DFT results

Neutral germanium on the yttrium site (GeY) in yttrium platinum germanide YPt2Ge in P6_3/mmc, No. 194 (32 atoms per supercell) was studied in r²SCAN, where its density of states within about 0.4 eV of the Fermi level equals 0.372 states/eV per atom.

Ti8Mn2Co5Rh intermetallic in I4/mmm, No. 139 was studied in PET-OMat-S (machine-learned potential), where its transverse speed of sound in a polycrystal equals 3.013 km/s and its elastic Debye temperature equals 423.4 K.

the indium gallium aluminum nitride InGaAl3N5 in Cm, No. 8 was studied in HSE06, where its theoretical widest gap near the Fermi level equals 3.131 eV and its theoretical gap between filled and empty levels equals 3.131 eV.

Cd substituting for Al in CaMgAl4 in F-43m (6.25% Cd) was studied in HSE06, where its density of states within about 0.4 eV of the Fermi level equals 0.452 states/eV per atom.

Within RPA@r2SCAN, TiAg4Al in Cmmm is found to have a formation energy of -0.03 eV per atom.

Within vdW-DF2, a neutral Pd-on-Sn antisite in Pd4NiCuSn2 in Pmmm (32-atom cell) (remark: doubtful: the average over energy may be far from the value at the Fermi level itself, and can even change the other way) is found to have a density of states within about 0.4 eV of the Fermi level of 0.465 states/eV per atom.

A (100)-oriented surface of ZrPd6Au2 intermetallic in C2/m, No. 12 (t_film = 16.8 Å) was studied in PBEsol, where its theoretical band gap equals 0.00 eV.

Within rVV10, a two-dimensional (2D) nanosheet of calcium manganese chloride CaMnCl4 in P2/m, No. 10 (2L) is found to have a largest spin moment on one atom of 4.497 μB.

Carbon on the nitrogen site (CN) in As3Ga5NP in Imm2, No. 44 (1/5 substitution) was studied in PBEsol, where its substitution energy equals 1.99 eV.

Y5PtTe4 in I4/mmm was studied in PET-OMat-S (machine-learned potential), where its volume equals 28.5 Å³ per atom.

the barium tin phosphide Ba4SnP in P4/mmm, No. 123 was studied in HISS+SOC, where its density of states within about 0.2 eV of the Fermi level equals 0.510 states/eV per atom.

Within HSE06, a (001)-oriented surface of Ge2O6SnZn in C2/c, No. 15 (t_film = 10.6 Å) is found to have an electron affinity of 3.00 eV.

A (100)-oriented surface of calcium aluminum selenide CaAl2Se4 in I422, No. 97 (t_film = 11.2 Å) was studied in r²SCAN, where its ionization potential equals 6.42 eV.

the iron antimonide Fe5Sb4 in Imm2, No. 44 was studied in HSE06, where its net magnetic moment equals 1.50 μB per atom.

A neutral vacancy on the bromine sublattice (VBr) (4-fold site) in sodium cadmium bromide Na2CdBr4 in Cmmm, No. 65 (relative to the pure elements, supercell of 28 atoms) was studied in r2SCAN+SOC (remark: doubtful: it includes the strain energy of another functional's geometry), where its formation energy equals 3.76 eV.

Within WC, the (100) surface of Ba2HgSbBi in Cmc21 (4.9 Å film) is found to have an ionization potential of 2.64 eV.

Within HSE06, iron on the molybdenum site (FeMo) (site 2 of 2) in a sheet of niobium tungsten molybdenum sulfide Nb2WMo2S10 (1/4 substitution) is found to have a work function of 6.05 eV.

Within r²SCAN, BaMgO8SSe in R3, No. 146 is found to have a bulk modulus of 55 GPa.

A (010)-oriented surface of Ba2Bi2Ge in C2/m, No. 12 (t_film = 4.6 Å) was studied in HSE06, where its work function equals 3.02 eV.

Within HSE06, ordered Cd0.5Zn0.5Se in Pmn2_1, No. 31 is found to have a volume of 25.9 Å³ per atom.

A thin (0001)-oriented layer of Ca (approx. thickness 13 Å, Cd instead of the outermost Ca) was studied in HISS+SOC, where its theoretical band gap equals 0.00 eV.

Within LDA, neutral interstitial sulfur (S_i) in zirconium aluminum sulfide Zr3AlS in Cmcm, No. 63 (relative to the pure elements, supercell of 30 atoms) (remark: doubtful: it includes the strain energy of another functional's geometry) is found to have a formation energy of -1.64 eV.

Within r2SCAN+SOC, a neutral vacancy on the niobium sublattice (VNb) (site 2 of 4) in tantalum niobium nitride TaNb7N5 in Amm2, No. 38 (26 atoms per supercell) is found to have a density of states within about 0.4 eV of the Fermi level of 0.456 states/eV per atom.

A neutral vacancy on the neptunium sublattice (VNp) in neptunium boride NpB6 in P4/mmm, No. 123 (B-rich case, periodic cell with 28 atoms) was studied in HSE06 (remark: doubtful: it includes the strain energy of another functional's geometry), where its formation energy equals 0.82 eV.

Within HSE06, a neutral vacancy on the copper sublattice (VCu) (next to 2 Ag, 6 Co and 4 Cu) in Co3Ag2Cu3 intermetallic in Cm, No. 8 (relative to the pure elements, supercell of 24 atoms) (remark: doubtful: it includes the strain energy of another functional's geometry) is found to have a formation energy of 0.30 eV.

A neutral O interstitial in SrScPd2Al in I-4m2 (25-atom cell) was studied in r²SCAN, where its density of states within about 0.4 eV of the Fermi level equals 0.592 states/eV per atom.

Within BEEF-vdW, platinum on the iridium site (PtIr) in calcium iridium oxide CaIrO4 in P2_1/c, No. 14 (1/4 substitution) is found to have a density of states within about 0.4 eV of the Fermi level of 0.646 states/eV per atom, a spin polarisation near the Fermi level of 14.19 %, a net spin moment of the cell of 3.498 μB and a largest spin moment on one atom of 0.901 μB.

The (10-10) surface of Ca3ZnAl3Ge2 in P-62m (12.1 Å film) was studied in r²SCAN, where its surface energy equals 0.93 J/m².

A neutral Zr-on-Te antisite (next to 2 Ti and 1 Zr) in a sheet of Zr2TiTe6 (27-atom cell) was studied in r²SCAN (remark: doubtful), where its work function equals 4.81 eV.

Within PBEsol, a (010)-oriented surface of TaW3Mo4 intermetallic in Immm, No. 71 (t_film = 6.7 Å) is found to have a work function of 4.85 eV.

Phosphorus on the selenium site (PSe) (site 1 of 8) in tantalum tungsten molybdenum selenide Ta2WMoSe8 in P3m1, No. 156 (1/24 substitution) was studied in r2SCAN+SOC (remark: doubtful: it includes the strain energy of another functional's geometry), where its substitution energy equals 1.43 eV.

Hg2S2Se5Te3Zn8 in C2, No. 5 was studied in r²SCAN, where its mean electron effective mass equals 0.10 electron masses.